TiB2 [P6/mmm], AlB2-type structure, in tension along [0001], other stresses relaxed by r2SCAN meta-GGA (remark: past the first instability in r2SCAN) → Ti-B bond length (most elongated bond of this type) under a tensile strain of 27.5% 2.675 Å, Ti-B bond length (most elongated bond of this type) under a tensile strain of 30% 2.705 Å, Ti-B bond length (most elongated bond of this type) under a tensile strain of 32.5% 2.735 Å, Ti-B bond length (most elongated bond of this type) under a tensile strain of 35% 2.766 Å, Ti-B bond length (most elongated bond of this type) under a tensile strain of 37.5% 2.796 Å, Ti-B bond length (most elongated bond of this type) under a tensile strain of 40% 2.826 Å
reaction Pt(CH3)2(cod)(g) + 25/4 O2(g) → Pt(s) + 10 CO(g) + 13/2 H2(g) + 5/2 H2O(g), cod: 1,5-cyclooctadiene by ωB97M(2) with measured sublimation enthalpies (remark: the same calculation in ωB97M-V missed its lab check) → ΔH_rxn(298 K) -18.26 eV
aqueous conversion of [Ce(C2H6O7P2)(H2O)6]⁺ (capped square antiprismatic, doublet, ligand bound by 1 alcohol OH and 2 phosphoryl O, protonated at coordinated alcohol O and phosphoryl O ×2) to [Ce(C2H6O7P2)(H2O)6]⁺ (square antiprismatic, doublet, ligand bound by 2 phosphoryl O, protonated at alcohol O and phosphoryl O ×2), ligand, in any protonation state: 1-hydroxyethane-1,1-diphosphonate by LC-ωPBE-D3(BJ)/SMD//B3LYP-D4 with no outer waters (remark: not checked against measurements) → standard free energy change ΔG° at 25 °C 0.7 kJ mol⁻¹
planar-constrained hexagonal h-ZnO with 16.7% of the cations replaced by Li and 16.7% by In, fully relaxed Zn32Li8In8O48 supercell, one special quasi-random structure by DFT (PBEsol) (remark: not checked against measurements) → unit-cell dimension a 3.471 Å, c-axis length 4.484 Å
diamond-cubic Ge [Fd-3m], Pt on Ge's site, at the measured lattice, charge -1, spin 1/2, about Cs symmetry, nucleus: Ge with 1 Pt at 2.37 Å and 3 Ge at 2.40 to 2.49 Å, 2.37 Å from the atom with the most spin by HSE06 hybrid DFT (remark: sensitive to the k-mesh; rough, as it's sensitive to the k-mesh; the isotropic part lacks core polarization) → a_iso(⁷³Ge) 9.53 MHz, ⁷³Ge anisotropic hf coupling A_aniso (A∥ = A_iso + 2A_aniso) 0.50 MHz
SiH4* → SiH3* + H* on Rh(211) precovered with 5.6 Cl/nm², in-plane cell area 1.07 nm² by harmonic transition-state theory on rev-vdW-DF2 (remark: this method missed its lab check on clean surfaces' barriers; an adsorbed state may be short-lived; no saddle, as the path falls straight to the products) → log10 of the reverse rate constant in s⁻¹ at 300 °C, per site at unit coverages -7.1
Ni [Fm-3m], S at a vacancy trap site, FM order, 12 Ni around S, vacancy creation included, S from H2S decomposition with H2 evolution by PBEsol on rescaled RPBE geometries (remark: not checked against measurements) → solution energy without ZPE correction 0.28 eV, dissolution energy with RPBE zero-point correction 0.16 eV
4H-SiC [P63mc], Cl on C's site next to Mg on Si's site, in its lowest form at each charge by r2SCAN meta-GGA (remark: its two charges lie on unlike sites or axes; not checked against measurements) → E(1+/0) - E_VBM 1.89 eV, linear pressure coefficient of ε(+1/0) − E_VBM 8 meV/GPa, pressure coefficient of E_C − ε(+1/0) -6 meV/GPa
amorphous In-Zn oxide (In:Zn = 1:5), Zn atom (bonded to 4 O; to 5 O without the defect; 2.57 Å from the defect) at an O vacancy (charge +2; the missing O was bonded to 4 Zn; nearest metals Zn at 2.2 Å, Zn at 2.2 Å, Zn at 2.3 Å, Zn at 2.6 Å and In at 2.9 Å) by r2SCAN meta-GGA (remark: not checked against measurements; a learned potential made the glass; without the cell's charged background, about 0.2 eV higher per unit of positive charge; with the core hole its sign may differ) → Zn 1s binding energy shift in the initial-state approximation, relative to the Zn mean in the pristine film 0.14 eV, Zn 1s BE shift (initial state only, same atom, defective minus pristine) 0.13 eV
In-Ga-Zn oxide (amorphous, 1:4:1 metal atomic ratio), Zn atom (bonded to 4 O; 3.97 Å from the defect) at an O vacancy holding one H (charge +1; as H on metal; the missing O was bonded to 2 Ga and 1 Zn; nearest metals Zn at 1.6 Å, Ga at 1.7 Å, Ga at 3.1 Å, Ga at 3.1 Å and Ga at 3.3 Å) by r2SCAN meta-GGA (remark: such values missed their lab check; a learned potential made the glass) → ⁶⁷Zn NQCC (C_Q) 22.6 MHz, asymmetry parameter of the nuclear quadrupole interaction 0.39
Mo((CH3)3CN)2(N(CH3)2)2 adsorbed on Mo(321) precovered with 7.8 H per nm², in-plane cell area 1.67 nm² by RPBE//rev-vdW-DF2 (remark: the same calculation in rev-vdW-DF2 missed its lab check on clean surfaces) → surface binding energy of the adsorbate, E_b (negative if bound) 0.20 eV
diamond(111), with one H on each top C atom, after replacing 1.1 H per nm² by F, reaction H(surface) + 1/2 F2(g) → F(surface) + 1/2 H2(g), surface area of 0.88 nm² per cell by rev-vdW-DF2//r²SCAN+rVV10 (remark: r2SCAN+rVV10 missed its lab check on metals) → mean ΔE_rxn from zero up to this coverage -2.09 eV
GaN, Mg_{Ga}–Si_{Ga}, charge 0, C1 symmetry, local vibrational mode: the 2nd highest of 9, mainly a stretch of N-Si by PBEsol at r²SCAN's lattice (remark: may lie within the host's longitudinal optical band) → harmonic wavenumber 753 cm^-1
bare Ir(111) surface, band of the bend of SiH bonded to three Ir (the lower in wavenumber of 2 such; one mode per cell) at the reacting site after the step SiH2Cl* → SiH2* + Cl* (earlier: SiH2Cl2 dissociates at its bond to Cl), in-plane cell area of 1.0 nm² by DFT (PBEsol) (remark: such values missed their lab check in r2SCAN+rVV10; one H had left the Si atom beforehand, which the equation doesn't show; the product may have lower forms) → harmonic wavenumber 500 cm^-1
non-crystalline MgSiO3, one Ar atom, at one cell's bottleneck, in a ring of 3 Mg, 3 Si and 6 O atoms, centred 2.03 Å from the nearest atom of the undisturbed glass, closest contact Ar to O 2.60 Å, at the transition state by r²SCAN+rVV10 (remark: a learned potential made the glass; bonds of the glass change; one of the path's saddles is unconfirmed, so the barrier may be too low; a lower path may be missing) → rigid-host harmonic ω_max of the guest 250 cm^-1, ω_harm of the guest (2nd highest mode, fixed host) 200 cm^-1
solution-phase oxidation of the Ge-Ge linkage of Ge(OH)3-GeH3 (a molecular cluster representing germanium) by H2O2 together with NH3 in water, +3 explicit H2O, [preassociated etchant] = 1 M, stepwise oxidation by ωB97M-V/SMD//B3LYP-D4 (remark: this method missed its lab check; probably too high, as this functional overestimates saddles with a long O-O bond; ωB97M-V's barriers for Ge and SiGe are far above those from measured etch rates) → ΔE‡_elec(gas) contribution to ΔG‡ (25 °C) 7.2 kJ mol⁻¹, contribution of implicit solvation to the free energy of activation at 25 °C 26.3 kJ mol⁻¹, ΔZPE‡ at 25 °C 10.4 kJ mol⁻¹, thermal enthalpy part of the Gibbs energy barrier at 25 °C -3.1 kJ mol⁻¹, −TΔS contribution to ΔG‡ at 25 °C 64.2 kJ mol⁻¹
Ru(C2H5)Cp(CO)2 adsorbed on Ru(0001) precovered with 7.5 CO per nm², in-plane cell area 1.59 nm² by rev-vdW-DF2 → minimum Ru-Ru bond length between adsorbate and surface 2.76 Å, smallest bond length between C of the adsorbate and Ru of the surface 2.01 Å, smallest bond length between O of the adsorbate and Ru of the surface 2.17 Å, maximum Ru–C bond distance in the adsorbate 2.28 Å, d_max(C-C) within the adsorbate 1.51 Å, maximum C–O bond distance in the adsorbate 1.27 Å
Si4O5N2 on Si(001), Si dangling bond (backed by three Si, a centre of the Pb family) with B in place of the Si near the interface, 0.9 angstroms inside the silicon from interface 1 by r2SCAN meta-GGA (remark: one site in one model; shallow levels aren't counted) → stable charge state at the Si VBM 0.00 e, most stable charge state for a Fermi level at the Si conduction-band edge -1 e
non-crystalline SnO2, reaction Sn-O + NH3 → Sn-NH2 + H-O of one molecule with one Sn-O bond, representative scissile bond of 2.06 Å, attacked Sn center 5-fold coordinated by O, departing O 3-fold by Sn, angled 119° and 131° from that bond by r²SCAN+rVV10 (remark: barely checked against measurements; a learned potential made the glass; other bonds change too; probably about 0.2 eV too low, to judge by coupled cluster on molecules; the search is unsure in glasses with a metal) → barrier height ΔE‡ relative to the infinitely separated molecule and glass 2.66 eV, barrier to reaction from the molecule's energetically most favourable state beside the bond 0.74 eV
bixbyite In2O3 [Ia-3], Ti on In's site next to a vacancy of In, on the In site with 6 O neighbours at a mean 2.18 Å and the In site with 6 O neighbours at a mean 2.19 Å, net spin 1 μB at charge +1 and 0 μB at charge 0 by HISS + one-dimensional multiphonon theory with HSE06 coupling (remark: one charge is never the lowest (negative U); other routes probably dominate; such values missed their lab check badly, and real capture can be far faster) → direct nonradiative multiphonon electron capture cross section at T = 300 K, initial charge state +1 3.9e-17 cm²
clean β-Si3N4 (0001) surface after reconstruction, one impact of a neutral 50 eV Ar atom, incidence along the surface normal, lateral distance 1.78 Å to the N atom 0.8 Å below the top and 0.46 Å to the Si atom 1.9 Å below the top, slab temperature 0 K, at peak projectile force by r²SCAN molecular dynamics (remark: one trajectory, not a mean) → net force on the projectile 72.9 eV/Å, distance between the projectile and the nearest Si atom 1.40 Å, projectile depth below the topmost host atom (negative if above) 0.71 Å, E_kin of the projectile 19.37 eV
reaction Mo(CH3C(CH2)(CH3)N)((CH3)3CN)(N(CH3)2)2* → Mo((CH3)3CN)(N(CH3)2)2* + CH3C(CH2)(CH3)N* on Mo/N-terminated β-Mo2N(001) by optB88-vdW//rev-vdW-DF2 (remark: this method puts whole depositions too far uphill) → surface reaction energy ΔE, each adsorbate in its own cell 0.11 eV
polar-oriented GaN with SiO2 overlayers, interstitial H (charge -1; 4.0 Å into the amorphous SiO2 from the interface at the N face (000-1) of GaN; nearest its centre are H at 0.0 Å, Ga at 1.5 Å and O at 2.6 Å) in a stack by PBEsol on HSE06 geometries (remark: atoms' shifts narrowly missed their lab check; one small model of the interface; atoms move off their sites) → initial-state Ga 2p BE with the defect minus that without it, for one atom 1.5 Å from the defect center -1.08 eV, defect-induced O 1s core-level binding energy shift (initial-state approximation, single atom at 3.0 Å from the defect centre, lower-valued of 2 groups there) -0.84 eV
near-interface N_O plus H in an a-SiO2/a-InGaZnO4 stack, at a depth of 1.1 Å in amorphous InGaZnO4 from interface 2 by HISS (remark: one site in one model; a metastable level in HSE06; the passivant doesn't stay bonded at the defect; the defect moves or rebonds away from this site; includes a wider rearrangement of the stack; an unsure charge correction; its depth differs with its charge; the same calculation in HSE06 missed its lab check) → E(+4/+2) − E_V, with E_V of amorphous InGaZnO4 2.42 eV
Si dangling bond with two Si back bonds and one O back bond near the Si(001)/HfO2 interface after S addition, interface 1 (HfO2 on the upper Si(001) face), 0.5 Å into the Si by HSE06 hybrid DFT (remark: one site in one model; the passivant also bonds to other atoms) → M_tot (spin) for charge state 0 1 μ_B, nearest-neighbor distance of the S atom, to Si, charge state 0 2.062 Å, intrinsic atomic orbital (IAO) partial charge of S in charge state 0 -0.39 e, Hirshfeld spin moment of the S atom carrying the most spin, charge state 0 0.28 μ_B
Mg on Ga's site with added H near the interface of Si3N4 on the polar faces of GaN, interface 1 (Si3N4 on Ga-polar GaN(0001)), 0.9 Å into the GaN by r2SCAN meta-GGA (remark: one site in one model; shallow levels aren't counted; its depth differs with its charge) → sole stable charge state within the GaN band gap 0.00 e
aqueous Si-N bond scission in Si(SiH3)2(NH2)-NHSiH3, a silicon-rich nitride cluster, by the OH⁻ anion, 1 M etchant, 3 more waters treated explicitly, associative channel by r²SCAN-D4/SMD//B3LYP-D4 (remark: this method missed its lab check; ωB97M-V's Si-N barriers are far below those from measured etch rates) → Gibbs free energy barrier at 25 °C (largest rise from the reactants or any preceding minimum) 47.1 kJ mol⁻¹, log10 of the Eyring rate constant per bond (s⁻¹) at 25 °C and 1 M etchant 4.5
monoclinic HfO2 [P21/c], Ti on Hf's site next to interstitial O, charge -1, spin 1/2, about C1 symmetry, nucleus: Ti with 7 O at 1.86 to 2.52 Å, part of the defect, 3.61 Å from the atom with the most spin by r²SCAN on HSE06 geometries (remark: this charge is never the stable one) → spin-up minus spin-down electron count in the atom's Voronoi cell -0.001 electrons
non-defective Si–O bond near the interface of amorphous SiO2 on the β-Ga2O3(-201) surface, 1.7 Å into the amorphous SiO2 from interface 1, total charge 0, reaction: Si-O + H2O → Si-OH + H-O by r²SCAN + harmonic transition-state theory (remark: one path at one site in one model; the bonds that change differ from those named; only H's modes are counted, with one too many at the saddle; no tunnelling; not checked against measurements) → reverse-rate isotope ratio, H over D, at T = 125 °C 0.5, reverse-rate isotope ratio, H over D, at T = 400 °C 0.7
In-Zn-O in the amorphous phase (In:Zn at. ratio 1:3), O atom (bonded to 2 In and 1 Zn; 3.71 Å from the defect) at an O vacancy with one H 3.4 Å away (charge -1; as H on metal; the missing O was bonded to 4 Zn; the metals nearest to the vacant site are In at 1.8 Å, Zn at 1.9 Å, Zn at 1.9 Å, Zn at 2.7 Å and Zn at 3.1 Å) by r2SCAN meta-GGA (remark: such values missed their lab check; a learned potential made the glass; it may ionize in a larger cell; metals trap two of the electrons, and in HSE06 such forms are almost never as stable as charge +1; the sign means little, as η is near 1) → ¹⁷O QCC (C_Q) -3.13 MHz, asymmetry parameter of the nuclear quadrupole interaction 0.95
amorphous Ga2O3 (a-Ga2O3), Ga atom (bonded to 4 O at 1.84 to 1.89 Å), undefected host, quenched structure no. 5 by r²SCAN with semicore states (remark: such values missed their lab check; a learned potential made the glass) → ⁷¹Ga quadrupole coupling C_Q (eQV_zz/h) -15.0 MHz
homogeneous gas-phase protolytic reaction between SiH3N(CH3)2 and PH3 producing CH3N(CH3)SiH2PH2 and H2 by r²SCAN-D4//ωB97X-D3(BJ) → H(products) − H(reactants) at 298 K -20.1 kJ mol⁻¹